{"compound": "orthorhombic MgSSeY", "space_group": "Cmcm, orthorhombic", "method": "r2SCAN meta-GGA", "crystal density [g/cc]": 4.16, "signed distance to the hull of all other phases (positive above) [meV/atom]": 152, "atomisation energy per atom [eV per atom]": 4.55, "total density of states (TDOS) at EF [per eV per atom]": 0.30}